Computed values

HSE06 on r2SCAN geometries run on amorphous InGaZnO4 of low density (4.75 g/cm³), Ga atom (bonded to 4 O; 3.57 Å from the defect) at an O vacancy holding one H (charge +1; as H on metal; the missing O was bonded to 2 Ga and 1 Zn; nearest metals Ga at 1.7 Å, Ga at 1.9 Å, Zn at 2.3 Å, Ga at 3.6 Å and In at 3.8 Å) (remark: such values missed their lab check; a learned potential made the glass; the sign means little, as η is near 1) finished: ⁷¹Ga quadrupole coupling C_Q (eQV_zz/h) = 7.1 MHz